Simulation summary

Task: estimate the r2SCAN result for S solute at the Σ9(221)[1$\bar{1}$0] STGB in fcc Ir (one solute atom per 0.89 nm²) (remark: this method missed its lab check).
Answer: segregation energy from a substitutional site in bulk Ir (negative if bound) (most stable site) -1.55 eV